Calculated properties

Crystal  Symmetry  System  Functional  Remark  Result
hexagonal Ru  P6_3/mmc  phosphorus interstitial defect  r²SCAN  not checked against measurements  site energy of P relative to its most favourable site, E_f − E_f,min 2.96 eV
pristine Mo(110)  -  reaction Mo(cht)(CO)3 → Mo(cht)(CO)2* + CO* (Mo(cht)(CO)3 = tricarbonyl(cycloheptatriene)molybdenum) at a full inhibitor layer of pyridine (bound by pyridine → C5H4N* + ½ H2; 4.6 per nm²), 1.54 nm² supercell  optB88-vdW//r²SCAN+rVV10  not checked against measurements; a spectator ligand has slipped on or left its metal; the inhibitors move aside, over an unknown barrier  adsorbed-product state energy with respect to the isolated reactants -0.50 eV
amorphous MoO3 with 4.1 × 10¹⁴ OH/cm² (model of Mo native oxide)  -  HfCl4 adsorbed on a full inhibitor layer of butanethiol (bound by BuSH + OH* → C4H9S* + H2O; 4.1 per nm²), less one molecule per cell,, 1.46 nm² supercell  optB88-vdW//r²SCAN+rVV10  not checked against measurements; one patch of a glass that a learned potential made  molecular adsorption energy (negative if bound) -1.35 eV
elementary step CH3C(C)CH3* → CH3C(C)CH2* + H* on β-Mo2N(001) (Mo/N termination)  -  -  rev-vdW-DF2  -  breaking C-H bond distance at the TS 1.48 Å; imaginary frequency of the transition state (magnitude, rigid slab) 847 cm^-1; q_Bader(ads) at the TS -1.11 e; ZPE(TS) − ZPE(reactant state) -0.12 eV
amorphous In-Ga-Zn oxide (In:Ga:Zn = 1:1:2)  -  O atom (bonded to 1 Ga and 2 Zn at 1.84 to 1.94 Å) (the lower in coupling of 2 such), defect-free, quenched sample 6  LAK on r²SCAN geometries  such values missed their lab check; a learned potential made the glass; the sign means little, as η is near 1  ¹⁷O quadrupolar coupling constant C_Q 4.14 MHz
hydroxylated m-ZrO2(-111) with 4.5 bridging OH/nm²  -  reaction MoCl5 → MoCl4* + Cl* at a full inhibitor layer of trimethoxy(propyl)silane (bound by Si(nPr)(OMe)3 + H* → SiC5H13O2* + CH4O; 2.3 per nm²), cell footprint 1.33 nm², gas pressure set to 10 Pa  transition-state theory on r²SCAN+rVV10  not checked against measurements; a higher saddle may lie on the way; a surface atom is drawn up, over an unknown barrier; from a constrained structure, not a true saddle; other bonds change too; with estimated vibrations  log10(net TOF / s⁻¹) at 250 °C, without competing reactions -23.5; log10(net TOF / s⁻¹) at 400 °C, without competing reactions -18.4; log10(net TOF / s⁻¹) at 550 °C, without competing reactions -15.1
bare Co(0001)  -  reaction [C4H9S]* + Hf(NMe2)4 → NMe2* + [C4H9S]Hf(NMe2)3 (Hf(NMe2)4 = tetrakis(dimethylamido)hafnium) at a full inhibitor layer of butanethiol (bound by BuSH → C4H9S* + ½ H2; 6.1 per nm²), less one molecule per cell,, 1.47 nm² cell, gas at 10 Pa  transition-state theory on optB88-vdW//r²SCAN+rVV10  not checked against measurements; an inhibitor lifts off the surface, over an unknown barrier; from a constrained structure, not a true saddle; the final products' energy is unknown; with estimated vibrations  log10(net TOF / s⁻¹) at 150 °C, without competing reactions -44.1; log10(net TOF / s⁻¹) at 250 °C, without competing reactions -36.7; log10(net TOF / s⁻¹) at 350 °C, without competing reactions -31.7
amorphous SiO2 surface bearing 4.1 OH groups per nm²  -  reaction O-H* + BCl3 → O-BCl2* + HCl, cell footprint 1.45 nm², gas pressure set to 10 Pa  transition-state theory on ωB97M-V//r²SCAN+rVV10  r2SCAN+rVV10 missed its lab check on sticking probabilities; one patch of a glass that a learned potential made; the slab has a lower form  E_a(from adsorbed state, 250 °C) in the Arrhenius rate law 0.33 eV; base-10 logarithm of the unimolecular rate constant from the adsorbed state in s⁻¹ at 250 °C 9.8; log10 of the back-reaction rate constant in s⁻¹ at 250 °C 7.6; log10 of the fraction of impinging molecules that react at 250 °C -0.5
the aqueous conversion of [VO2(C4H4O6)(H2O)]⁻ (distorted trigonal bipyramidal, singlet, ligand bound by 1 alcohol O and 1 carboxyl O, protonated at alcohol O and carboxyl O) to [VO(C4H3O6)(OH)(H2O)]⁻ (octahedral, singlet, ligand bound by 1 alcohol O and 2 carboxyl O, protonated at alcohol O)  -  balanced by liquid water; ligand, in any protonation state: L-tartrate  LC-ωPBE-D3(BJ)/SMD//B3LYP-D4 with no outer waters  not checked against measurements  standard-state Gibbs free energy change (25 °C) 16.0 kJ mol⁻¹
tetragonal-phase (P4mm) BaTiO3(001) with RuO2-terminated SrRuO3(001) top and bottom contacts shorted together  -  17 cation planes thick, ending in BaO, cubic perovskite SrRuO3 strained to fit the film, abrupt single-domain model, with Sr in place of all the outermost cations at its top interface, polarized toward the top interface, planes counted from the interface that the polarization points away from  r²SCAN+rVV10  not checked against measurements  cation ⟨q_Bader⟩ in cation layer 7 1.56 e; cation ⟨q_Bader⟩ in cation layer 8 2.30 e; cation ⟨q_Bader⟩ in cation layer 9 1.56 e; cation ⟨q_Bader⟩ in cation layer 10 2.30 e; cation ⟨q_Bader⟩ in cation layer 11 1.56 e; cation ⟨q_Bader⟩ in cation layer 12 2.30 e
pristine Pt(111)  -  reaction Ru(tmm)(CO)3 → Ru(tmm)(CO)2* + CO* (Ru(tmm)(CO)3 = tricarbonyl(trimethylenemethane)ruthenium) at a full inhibitor layer of bis(dimethylamino)dimethylsilane (bound by SiMe2(NMe2)2 → SiC6H17N2* + ½ H2; 1.2 per nm²), less one molecule per cell,, cell footprint 1.67 nm², gas pressure set to 10 Pa  transition-state theory on rev-vdW-DF2//r²SCAN+rVV10  not checked against measurements; the product can fall back, so it assumes a further step that takes 1 s; with estimated vibrations  log10(net TOF / s⁻¹) at 150 °C, without competing reactions 2.4; log10(net TOF / s⁻¹) at 250 °C, without competing reactions 2.2; log10(net TOF / s⁻¹) at 350 °C, without competing reactions 2.1
tetragonal Cu2SrSb2  P4/nmm  cell and coordinates from the r²SCAN meta-GGA  PBEsol  -  ρλ along the a axis at constant λ 15.0 ×10⁻¹⁶ Ω m²; (ρ₀λ)_c, constant mean free path 47.6 ×10⁻¹⁶ Ω m²; ρλ product (constant mean free path, from the direction-averaged conductivity) 19.5 ×10⁻¹⁶ Ω m²
the gas-phase dissociative ionization e⁻ + InCl2(NH3) → InCl(NH3)⁺ + Cl + 2 e⁻  -  -  ωB97M-V//ωB97X-D3(BJ)  not checked against measurements  thermodynamic threshold (T = 0 K) 10.47 eV
interstitial H in a non-crystalline In-Ga-Zn mixed oxide (In:Ga:Zn = 10:1:1 by moles of metal)  -  model 4 (177 atoms/cell)  HISS  a learned potential made the glass; not checked against measurements  conduction band minimum minus the (+1/-1) transition level from the lowest formation energy over sites in each charge state (only the hydride included for -1) -0.74 eV; trap depth below E_C of the (+1/-1) level, with the energetically preferred site taken for each charge -0.71 eV
(111) surface of iridium with 25% of its fcc hollows occupied by oxygen in a 2×2 superstructure  -  C atom (bonded to 3 H and C; 1.8 Å above the adsorbate-free surface's top heavy atom) of intact adsorbed C2H6, 0.98 nm⁻² coverage  PBEsol ΔSCF on r²SCAN+rVV10 geometries  not checked against measurements  work-function-corrected C 1s BE shift (adsorbate-free surface Φ added) relative to C bonded to 3 H and C in gas-phase C2H6 -1.56 eV
reaction MoOCl4(g) + 5 SiH3N(CH3)2(g) → MoSi2(s) + 5 CH3NCH2(g) + 2 SiCl2(g) + SiO(g) + 10 H2(g)  -  -  CCSD(T) with measured sublimation enthalpies and rev-vdW-DF2's formation energy of the solid  -  reaction enthalpy at 298 K 5.16 eV
InCl3/hydroxylated bixbyite In2O3(111), bridging OH density 3.4 nm⁻²  -  undissociated, 0.56 molecules/nm²  r²SCAN+rVV10  -  d_min(Cl_ads-In_surf) 2.77 Å; d_min(In_ads-O_surf) 2.18 Å; minimum H-bond length, surface O-H···Cl (H···acceptor distance) 2.10 Å; largest Δd(In-Cl) on adsorption 0.185 Å
amorphous gallium zinc oxide with an atomic Ga:Zn ratio of 1:1  -  Zn atom (bonded to 5 O; 3.94 Å from the defect) at an O vacancy (charge 0; the missing O was bonded to 2 Ga and 1 Zn; nearest metals Zn at 1.6 Å, Ga at 1.6 Å, Ga at 2.7 Å, Zn at 3.7 Å and Ga at 3.7 Å)  r²SCAN  such values missed their lab check; a learned potential made the glass  ⁶⁷Zn NQCC (C_Q) -26.3 MHz; EFG tensor asymmetry 0.51
Ni3Ga  Pm-3m  complex stacking fault on (111), with a shift of 1/6[11-2], after sliding sideways from the ideal structure  r²SCAN  rough  dilatation normal to the fault plane 0.01 Å
interstitial H near the interface of SiO2 on Si(110)  -  3.4 Å into the Si from interface 2, bonded to 2 Si at charge +1, bonded to 1 Si at charge -1, Fermi level at the VBM of Si, against H2 molecules  HISS  one site in one model; its depth differs with its charge; not checked against measurements  E_f (q = +1) 0.48 eV; E_f (q = -1) 2.82 eV
MoP2  Cmc21  r2SCAN structure, axes a < c < b  LAK  -  average Fermi velocity 4.30 ×10⁵ m/s
α-Bi2Te3  -  aluminum interstitial defect  r²SCAN+rVV10 with HSE06 band edges  a lower state may be missing; spin-orbit coupling matters here, and is left out; this method missed its lab check  (3+/+) level relative to the valence band maximum 0.56 eV; (3+/+) level's depth below the conduction band minimum 0.28 eV
F dopant at the O site of amorphous In-Zn-O with cation ratio In:Zn = 5:1  -  E_F at CBM, vs. ½F2 and ½O2, original O-site coordination: 1 Zn (1.90 Å) + 2 In (2.09, 2.22 Å)  HSE06  a learned potential made the glass; not checked against measurements; one site in one model  E_f (q = +1) -2.03 eV
SiHI2(ads) → SiI2(ads) + H(ads) on Si-terminated RhSi(011) (MnP type, axes b < a < c)  -  -  harmonic transition-state theory on RPBE//rev-vdW-DF2  -  lg(k_fwd/s⁻¹) at 200 °C 10.2; lg(k_fwd/s⁻¹) at 300 °C 10.7; lg(k_fwd/s⁻¹) at 400 °C 11.2; base-10 logarithm of the per-site reverse rate constant in s⁻¹ at 300 °C and unit coverages 9.1